| formula | system | method | remark | result |
|---|---|---|---|---|
| clean AlN(10-10) | surface Al atom (bonded to 4 N, and to In of the adsorbate; 1.0 Å below the adsorbate-free surface's top heavy atom) beside intact adsorbed InMe3, coverage 1.08 per nm² | r2SCAN+rVV10 | partly dissociated, with a bond stretched by over 18%; at best metastable, as a reacted form is lower | minimum Al–N bond length 1.84 Å; longest Al–N bond length 1.89 Å; distance from surface Al to the bonded In atom of the adsorbate 2.65 Å |
| amorphous SiO2 with a surface OH density of 4.1 nm⁻² | Al atom (in C6H20AlN3; bonded to 3 N, and to O of the surface) of reacted Al(NMe2)3 (turned into C6H20AlN3 (with H2 from the slab, on O)), coverage 0.69 per nm² | r2SCAN+rVV10 | one small patch, and a learned potential made the glass; the surface is metastable, as it has a lower form; other products may be lower | minimum Al–N bond length 1.78 Å; longest Al–N bond length 1.99 Å; aluminum–oxygen bond distance to the surface 1.71 Å; height along the surface normal, measured from the adsorbate-free slab's topmost heavy atom 0.6 Å |